formula & space group & case & method & remark & result \\
\hline
Zr$_4$RhGe & I422, #97 & point defect $\mathrm{Hf_{Zr}}$, sublattice concentration 1/16 & HSEsol & - & electronic DOS in a window of about ±0.4 eV centered on the Fermi energy 0.747 states/eV per atom \\
AgZn$_2$GaO$_4$ & I-42m, #121 & (100) facet, film thickness 9.6 Å & HSE & - & ⟨d$_{NN}$⟩ 1.907 Å; slab thickness d between the centres of the outermost atoms 9.168 Å; separation of the closest pair of atoms 1.786 Å \\
IrCoPbO$_6$ & P-31m, #162 & - & GGA-PBEsol & - & magnetic moment per atom 0.1 Bohr magnetons per atom \\
Cs$_4$BeP$_2$ & R-3m, #166 & - & GGA-PBEsol & - & relative permittivity ε$_r$ (electronic contribution, averaged over directions) 5.154; isotropically averaged refractive index n(λ → ∞) 2.270 \\
RuAl$_2$ & Fddd, #70 & (001) facet, film thickness 8.8 Å & HSE & doubtful: it includes the strain energy of another functional's geometry & surface energy γ 2.2 J/m2 \\
Zr3Ti2Ag & P4/mmm & (110) surface, 8.7 Å film & HSE & - & calculated E$_{gap}$ 0.0 eV \\
Ta$_2$MoAl$_8$Ni & P3m1, #156 & - & LAK & - & calculated E$_{gap}$ 0.0 eV \\
GaAl4N5 & Immm & - & LAK & doubtful: it includes the strain energy of another functional's geometry & ΔH$_f$ -1.1 eV atom⁻¹ \\